Simulation summary

## hydroxylated (101) face of α-cristobalite SiO2 with 4.9 OH nm⁻² present as single silanols, band of the bend of OH bonded to Si (the higher in wavenumber of 2 such; one mode per cell) at the reacting site before the step Zn-O-H* + HfCl4 → Zn-O-HfCl3* + HCl (earlier: ZnMe2 binds at O-H and loses Me as CH4, then H2O replaces the grafted group's Me with OH, releasing CH4), 1.6 nm² cell
PBEsol results
remark: such values missed their lab check in r2SCAN+rVV10
harmonic vibrational wavenumber ν̃: 1187 cm-1

## Pt2Si [No. 139], freestanding 3.08-nm-thick (001)-oriented thin film, 21 atomic layers, both faces Si-terminated
PBEsol on rescaled r²SCAN geometries results
remark: this method missed its lab check on elements' work functions
WF: 4.83 eV

## amorphous In-Ga oxide (In:Ga = 1:5), O atom (bonded to 1 In and 2 Ga; 3.19 Å from the defect) at an O vacancy holding one H (charge -1; as H on metal; the missing O was bonded to 3 Ga; nearest metals Ga at 1.6 Å, Ga at 1.8 Å, Ga at 2.5 Å, Ga at 3.4 Å and Ga at 3.6 Å)
r2SCAN results
remark: not checked against measurements; a learned potential made the glass; metals trap two of the electrons, and in HSE06 such forms are almost never as stable as charge +1; without the cell's charged background, about 0.2 eV higher per unit of positive charge; with the core hole its sign may differ
initial-state O 1s core-level binding energy shift relative to the O average in the defect-free film: -0.26 eV
initial-state chemical shift of the O 1s XPS binding energy from the same atom's defect-free value: -0.53 eV

## O interstitial in 2:1:1 (In:Ga:Zn) amorphous In-Ga-Zn oxide, at a site where it rests at charge 0 as a peroxide ion, with O bonded to In at 2.12 Å, In at 2.22 Å, and O bonded to Zn at 2.01 Å, In at 2.16 Å, Fermi level at the conduction band minimum, against ½O2
r2SCAN results
remark: a learned potential made the glass; not checked against measurements, and a related check on crystals missed; one site in one model
energy of formation for charge state -2: 0.01 eV

## aqueous cleavage of the Ge-Ge bond of GeH-Ge at a corner of a ten-atom germanium cage capped with H, as on a (111) face (a cluster model of germanium), by HF2⁻, 3 further explicit waters, etchant at 1 mol/L, direct path with no adduct
r²SCAN-D4/SMD//B3LYP-D4 results
remark: this method missed its lab check; the change with temperature is unreliable; rough, as its top isn't a saddle; ωB97M-V's barriers for Ge and SiGe are far above those from measured etch rates
decadic logarithm of the Eyring–Polanyi rate per bond in s⁻¹ at 80 °C with etchant at 1 mol dm⁻³: -10.8

## Co(PF3)4 adsorbed on Co/Si-terminated CoSi2(110)
rev-vdW-DF2 results
remark: this method missed its lab check; some starts fell apart, so it may be short-lived
formation energy taking Co(s), HF(g), PH3(g) and H2(g) as the reference states: -7.65 eV

## ZrN [Fm-3m], in uniaxial strain normal to (110), lateral lattice held
r2SCAN results
remark: past the first instability in r2SCAN
interatomic distance of the most elongated Zr-N neighbor pair at 36% strain in tension: 2.737 Å

## the aqueous cleavage of the Si-B bond of SiF3-BH3⁻ (a cluster model of boron-doped silicon) by water, 3 further explicit waters, in pure water, associative path
PBE0-D3(BJ)/SMD//B3LYP-D4 results
remark: this method missed its lab check
ΔG‡ at 25 °C (maximum rise in G from the reactants or any prior minimum): 135.1 kJ mol⁻¹
log10 k (Eyring, per bond, k in s⁻¹, 25 °C, pure water): -10.9